Computed values

Calculations on the band of the bend of OH bonded to La and Si (the highest in wavenumber of 3 such; one mode per cell) at the reacting site before the step La-O-H* + Hf(NMe2)4 → La-O-Hf(NMe2)3* + HNMe2 (earlier: LaCp3 binds at O-H and loses Cp as CpH, then H2O replaces the grafted group's Cp with OH, releasing CpH (twice)) on Q³ α-cristobalite SiO₂(101) surface (4.9 SiOH nm⁻²) (slab model with a cell area of 1.6 nm²) with r²SCAN+rVV10 (remark: not checked against measurements; other bonds also changed, which the equation doesn't show) yield a surface-normal component of the infrared intensity per cell of 45 km/mol.